Calculated properties

With r²SCAN with HSE06's shift, we obtain for amorphous Zn29Sn28Zr22Al21 oxide (remark: a learned potential made the glass) a RI at 633 nm of 1.978.

Calculations on amorphous Si21.7Al9.6B4.3O64.3 with r²SCAN+rVV10 (remark: a learned potential made the glass) yield a density (d) of 2.293 g/cm^3, a Young modulus of 67.9 GPa, a mean coordination of the cations of 3.92, a mean bond distance of 1.637 angstrom and a formation energy of -2.94 eV atom⁻¹.

With r²SCAN with HSE06's shift, we obtain for amorphous Ti15.7Nb15.1O69.2 (remark: a learned potential made the glass) a calculated E_g (Tauc) of 4.06 eV and a RI at 633 nm of 2.293.

Calculations on amorphous Sn76W14Zn10 oxide with r²SCAN+rVV10 (remark: a learned potential made the glass) yield a density (d) of 6.453 g/cm^3, a Young modulus of 107 GPa, a mean coordination of the cations of 5.59, a mean bond distance of 2.030 angstrom and a formation energy of -1.80 eV atom⁻¹.

With r²SCAN+rVV10, we obtain for amorphous germanium-tellurium-selenium (5 at.% Ge, 41 at.% Te and 54 at.% Se) (remark: a learned potential made the glass) a density (d) of 4.996 g/cm^3, a Young modulus of 17.4 GPa, a mean coordination number (MCN) of 2.21, a mean bond distance of 2.564 angstrom and a formation energy of 0.0578 eV atom⁻¹.

With r²SCAN with HSE06's shift, we obtain for amorphous Al53Si47 oxynitride with 26% N (remark: a learned potential made the glass) a calculated E_g (Tauc) of 5.50 eV and a RI at 633 nm of 1.717.

With r²SCAN+rVV10, we obtain for amorphous Al18.8Si11.2B10O48.6N11.4 (remark: a learned potential made the glass) a density (d) of 2.542 g/cm^3, a Young modulus of 93.7 GPa, a mean coordination of the cations of 3.90, a mean bond distance of 1.689 angstrom and a formation energy of -2.54 eV atom⁻¹.

Calculations on amorphous HZO (Hf:Zr = 66:34) with r²SCAN with HSE06's shift (remark: a learned potential made the glass) yield a calculated E_g (Tauc) of 5.22 eV and a RI at 633 nm of 2.128.

Calculations on amorphous IGZO (Zn:In:Ga = 55:24:21) with DFT-r2SCAN (remark: a learned potential made the glass) yield a dielectric constant κ (static) of 12.6.

With r²SCAN with HSE06's shift, we obtain for amorphous Si29.8Al9.9O32N28.3 (remark: a learned potential made the glass) a calculated E_g (Tauc) of 5.10 eV and a RI at 633 nm of 1.784.

With r²SCAN with HSE06's shift, we obtain for amorphous Si20Ge8.6Mg7.1O64.3 (remark: a learned potential made the glass) a calculated E_g (Tauc) of 5.29 eV and a RI at 633 nm of 1.573.

Calculations on amorphous Si35Te48Se17 with r²SCAN with HSE06's shift (remark: a learned potential made the glass) yield a RI at 1550 nm of 2.657.

With r²SCAN+rVV10, we obtain for amorphous SiN0.099 (mass density 2.351 g cm⁻³) (remark: a learned potential made the glass) a Young modulus of 120 GPa, a mean bond distance of 2.285 angstrom, a formation energy of 0.124 eV atom⁻¹ and a pressure of -1.1 GPa.

With r²SCAN with HSE06's shift, we obtain for amorphous Ge39Si11Sb6Te44 (remark: a learned potential made the glass) a RI at 1550 nm of 4.410.

With r²SCAN with HSE06's shift, we obtain for amorphous Ga12.9Si10.7In8.1Sn5.2O63.2 (remark: a learned potential made the glass) a calculated E_g (Tauc) of 3.25 eV and a RI at 633 nm of 1.816.

With r²SCAN with HSE06's shift, we obtain for amorphous Hf13.8Al12.3Sc11.2O62.8 (remark: a learned potential made the glass) a calculated E_g (Tauc) of 5.65 eV and a RI at 633 nm of 1.960.